Simulation summary

r²SCAN + Landauer transport run on Ru solute at the Σ19(331)[11̄0] STGB in fcc Cu, substituting for Cu, 0.9 solute atoms per nm² (remark: this method missed its lab check on pure metals' clean boundaries; may not be converged) finished: specific resistance added to the clean boundary's = 0.129 fΩ m², specific resistance = 0.383 fΩ m², mean electron reflection probability = 30.7 %, Landauer conductance per area = 0.8014 ×10¹⁵ S/m²